Calculated properties

According to r2SCAN+rVV10, BaGdCuTe3 (Cmcm) has a vibrational Helmholtz energy A_vib at 50 K of 17 meV per atom, a vibrational Helmholtz energy A_vib at 100 K of 9 meV per atom, a vibrational Helmholtz energy A_vib at 200 K of -22 meV per atom, a vibrational Helmholtz energy A_vib at 298 K of -64 meV per atom, a vibrational Helmholtz energy A_vib at 600 K of -239 meV per atom and a vibrational Helmholtz energy A_vib at 1000 K of -531 meV per atom.

At the r2SCAN level, Cu2CdGeSe4 (Pmn21) shows a vibrational Helmholtz energy A_vib at 50 K of 25 meV per atom, a vibrational Helmholtz energy A_vib at 100 K of 20 meV per atom, a vibrational Helmholtz energy A_vib at 200 K of -4 meV per atom, a vibrational Helmholtz energy A_vib at 298 K of -39 meV per atom, a vibrational Helmholtz energy A_vib at 600 K of -189 meV per atom and a vibrational Helmholtz energy A_vib at 1000 K of -449 meV per atom.

At the r2SCAN level, SmMoO4F (P2_1/c) shows a vibrational Helmholtz energy A_vib at 50 K of 65 meV per atom, a vibrational Helmholtz energy A_vib at 100 K of 63 meV per atom, a vibrational Helmholtz energy A_vib at 200 K of 52 meV per atom, a vibrational Helmholtz energy A_vib at 298 K of 32 meV per atom, a vibrational Helmholtz energy A_vib at 600 K of -64 meV per atom and a vibrational Helmholtz energy A_vib at 1000 K of -246 meV per atom.

According to r2SCAN, Ti5Ge4 (Pnma) has a vibrational Helmholtz energy A_vib at 50 K of 39 meV per atom, a vibrational Helmholtz energy A_vib at 100 K of 37 meV per atom, a vibrational Helmholtz energy A_vib at 200 K of 24 meV per atom, a vibrational Helmholtz energy A_vib at 298 K of 0.0 meV per atom, a vibrational Helmholtz energy A_vib at 600 K of -114 meV per atom and a vibrational Helmholtz energy A_vib at 1000 K of -324 meV per atom.

According to r2SCAN+U, YCrW2O8 (P2/c) has a vibrational Helmholtz energy A_vib at 50 K of 69 meV per atom, a vibrational Helmholtz energy A_vib at 100 K of 68 meV per atom, a vibrational Helmholtz energy A_vib at 200 K of 60 meV per atom, a vibrational Helmholtz energy A_vib at 298 K of 44 meV per atom, a vibrational Helmholtz energy A_vib at 600 K of -38 meV per atom and a vibrational Helmholtz energy A_vib at 1000 K of -202 meV per atom.

At the r2SCAN+rVV10 level, H2SeO4 (P2_12_12_1) shows a vibrational Helmholtz energy A_vib at 50 K of 139 meV per atom, a vibrational Helmholtz energy A_vib at 100 K of 137 meV per atom, a vibrational Helmholtz energy A_vib at 200 K of 128 meV per atom, a vibrational Helmholtz energy A_vib at 298 K of 113 meV per atom, a vibrational Helmholtz energy A_vib at 600 K of 42 meV per atom and a vibrational Helmholtz energy A_vib at 1000 K of -99 meV per atom.

At the r2SCAN level, Ba3Hf2ZrO9 (P-3m1) shows a vibrational Helmholtz energy A_vib at 50 K of 52 meV per atom, a vibrational Helmholtz energy A_vib at 100 K of 49 meV per atom, a vibrational Helmholtz energy A_vib at 200 K of 36 meV per atom, a vibrational Helmholtz energy A_vib at 298 K of 13 meV per atom, a vibrational Helmholtz energy A_vib at 600 K of -94 meV per atom and a vibrational Helmholtz energy A_vib at 1000 K of -293 meV per atom.

At the r2SCAN level, Lu6Ge4O17 (P2/c) shows a vibrational Helmholtz energy A_vib at 50 K of 67 meV per atom, a vibrational Helmholtz energy A_vib at 100 K of 65 meV per atom, a vibrational Helmholtz energy A_vib at 200 K of 55 meV per atom, a vibrational Helmholtz energy A_vib at 298 K of 37 meV per atom, a vibrational Helmholtz energy A_vib at 600 K of -54 meV per atom and a vibrational Helmholtz energy A_vib at 1000 K of -229 meV per atom.

According to r2SCAN+rVV10, MgSnAsP (Cc) has a vibrational Helmholtz energy A_vib at 50 K of 37 meV per atom, a vibrational Helmholtz energy A_vib at 100 K of 34 meV per atom, a vibrational Helmholtz energy A_vib at 200 K of 16 meV per atom, a vibrational Helmholtz energy A_vib at 298 K of -11 meV per atom, a vibrational Helmholtz energy A_vib at 600 K of -137 meV per atom and a vibrational Helmholtz energy A_vib at 1000 K of -363 meV per atom.

According to r2SCAN, KCr3S5 (C2/m) has a vibrational Helmholtz energy A_vib at 50 K of 43 meV per atom, a vibrational Helmholtz energy A_vib at 100 K of 41 meV per atom, a vibrational Helmholtz energy A_vib at 200 K of 29 meV per atom, a vibrational Helmholtz energy A_vib at 298 K of 7 meV per atom, a vibrational Helmholtz energy A_vib at 600 K of -101 meV per atom and a vibrational Helmholtz energy A_vib at 1000 K of -303 meV per atom.

At the r2SCAN level, YZnF5 (C2/c) shows a vibrational Helmholtz energy A_vib at 50 K of 46 meV per atom, a vibrational Helmholtz energy A_vib at 100 K of 43 meV per atom, a vibrational Helmholtz energy A_vib at 200 K of 29 meV per atom, a vibrational Helmholtz energy A_vib at 298 K of 6 meV per atom, a vibrational Helmholtz energy A_vib at 600 K of -105 meV per atom and a vibrational Helmholtz energy A_vib at 1000 K of -310 meV per atom.

According to r2SCAN, LaInO3 (P2_1/m) has a vibrational Helmholtz energy A_vib at 50 K of 53 meV per atom, a vibrational Helmholtz energy A_vib at 100 K of 51 meV per atom, a vibrational Helmholtz energy A_vib at 200 K of 39 meV per atom, a vibrational Helmholtz energy A_vib at 298 K of 18 meV per atom, a vibrational Helmholtz energy A_vib at 600 K of -85 meV per atom and a vibrational Helmholtz energy A_vib at 1000 K of -278 meV per atom.

According to r2SCAN, Cs2SnGe3O9 (P63/m) has a vibrational Helmholtz energy A_vib at 50 K of 65 meV per atom, a vibrational Helmholtz energy A_vib at 100 K of 62 meV per atom, a vibrational Helmholtz energy A_vib at 200 K of 49 meV per atom, a vibrational Helmholtz energy A_vib at 298 K of 28 meV per atom, a vibrational Helmholtz energy A_vib at 600 K of -72 meV per atom and a vibrational Helmholtz energy A_vib at 1000 K of -259 meV per atom.

At the r2SCAN+U+rVV10 level, CoAuF6 (P-1) shows a vibrational Helmholtz energy A_vib at 50 K of 53 meV per atom, a vibrational Helmholtz energy A_vib at 100 K of 51 meV per atom, a vibrational Helmholtz energy A_vib at 200 K of 37 meV per atom, a vibrational Helmholtz energy A_vib at 298 K of 14 meV per atom, a vibrational Helmholtz energy A_vib at 600 K of -93 meV per atom and a vibrational Helmholtz energy A_vib at 1000 K of -291 meV per atom.

According to r2SCAN+U, CaMnTeO6 (P312) has a vibrational Helmholtz energy A_vib at 50 K of 76 meV per atom, a vibrational Helmholtz energy A_vib at 100 K of 75 meV per atom, a vibrational Helmholtz energy A_vib at 200 K of 68 meV per atom, a vibrational Helmholtz energy A_vib at 298 K of 54 meV per atom, a vibrational Helmholtz energy A_vib at 600 K of -21 meV per atom and a vibrational Helmholtz energy A_vib at 1000 K of -176 meV per atom.

According to r2SCAN, EuCuSeF (P4/nmm) has a vibrational Helmholtz energy A_vib at 50 K of 26 meV per atom, a vibrational Helmholtz energy A_vib at 100 K of 20 meV per atom, a vibrational Helmholtz energy A_vib at 200 K of -3 meV per atom, a vibrational Helmholtz energy A_vib at 298 K of -38 meV per atom, a vibrational Helmholtz energy A_vib at 600 K of -188 meV per atom and a vibrational Helmholtz energy A_vib at 1000 K of -447 meV per atom.

According to r2SCAN, Mg2TeO5 (C2/c) has a vibrational Helmholtz energy A_vib at 50 K of 76 meV per atom, a vibrational Helmholtz energy A_vib at 100 K of 76 meV per atom, a vibrational Helmholtz energy A_vib at 200 K of 69 meV per atom, a vibrational Helmholtz energy A_vib at 298 K of 57 meV per atom, a vibrational Helmholtz energy A_vib at 600 K of -16 meV per atom and a vibrational Helmholtz energy A_vib at 1000 K of -167 meV per atom.

At the r2SCAN level, Sr(OH)2 (Pnma) shows a vibrational Helmholtz energy A_vib at 50 K of 149 meV per atom, a vibrational Helmholtz energy A_vib at 100 K of 147 meV per atom, a vibrational Helmholtz energy A_vib at 200 K of 138 meV per atom, a vibrational Helmholtz energy A_vib at 298 K of 123 meV per atom, a vibrational Helmholtz energy A_vib at 600 K of 43 meV per atom and a vibrational Helmholtz energy A_vib at 1000 K of -110 meV per atom.

According to r2SCAN, Cu2(CH4N2S)(CN)2 (P2_1) has a vibrational Helmholtz energy A_vib at 50 K of 158 meV per atom, a vibrational Helmholtz energy A_vib at 100 K of 156 meV per atom, a vibrational Helmholtz energy A_vib at 200 K of 146 meV per atom, a vibrational Helmholtz energy A_vib at 298 K of 130 meV per atom, a vibrational Helmholtz energy A_vib at 600 K of 53 meV per atom and a vibrational Helmholtz energy A_vib at 1000 K of -94 meV per atom.

At the r2SCAN level, La3Si2O8Cl (C2/c) shows a vibrational Helmholtz energy A_vib at 50 K of 71 meV per atom, a vibrational Helmholtz energy A_vib at 100 K of 69 meV per atom, a vibrational Helmholtz energy A_vib at 200 K of 58 meV per atom, a vibrational Helmholtz energy A_vib at 298 K of 39 meV per atom, a vibrational Helmholtz energy A_vib at 600 K of -53 meV per atom and a vibrational Helmholtz energy A_vib at 1000 K of -228 meV per atom.

According to r2SCAN, Li2Cu3(SeO3)2(SeO4)2 (C2/c) has a vibrational Helmholtz energy A_vib at 50 K of 70 meV per atom, a vibrational Helmholtz energy A_vib at 100 K of 68 meV per atom, a vibrational Helmholtz energy A_vib at 200 K of 58 meV per atom, a vibrational Helmholtz energy A_vib at 298 K of 40 meV per atom, a vibrational Helmholtz energy A_vib at 600 K of -48 meV per atom and a vibrational Helmholtz energy A_vib at 1000 K of -220 meV per atom.

At the r2SCAN level, Cu3ScO6 (Cmmm) shows a vibrational Helmholtz energy A_vib at 50 K of 69 meV per atom, a vibrational Helmholtz energy A_vib at 100 K of 68 meV per atom, a vibrational Helmholtz energy A_vib at 200 K of 61 meV per atom, a vibrational Helmholtz energy A_vib at 298 K of 47 meV per atom, a vibrational Helmholtz energy A_vib at 600 K of -32 meV per atom and a vibrational Helmholtz energy A_vib at 1000 K of -192 meV per atom.

According to r2SCAN, Cs2TiGe3O9 (P63/m) has a vibrational Helmholtz energy A_vib at 50 K of 66 meV per atom, a vibrational Helmholtz energy A_vib at 100 K of 63 meV per atom, a vibrational Helmholtz energy A_vib at 200 K of 50 meV per atom, a vibrational Helmholtz energy A_vib at 298 K of 30 meV per atom, a vibrational Helmholtz energy A_vib at 600 K of -68 meV per atom and a vibrational Helmholtz energy A_vib at 1000 K of -253 meV per atom.

According to r2SCAN, NZP-type CaHf4(PO4)6 has a vibrational Helmholtz energy A_vib at 50 K of 90 meV per atom, a vibrational Helmholtz energy A_vib at 100 K of 88 meV per atom, a vibrational Helmholtz energy A_vib at 200 K of 79 meV per atom, a vibrational Helmholtz energy A_vib at 298 K of 64 meV per atom, a vibrational Helmholtz energy A_vib at 600 K of -14 meV per atom and a vibrational Helmholtz energy A_vib at 1000 K of -169 meV per atom.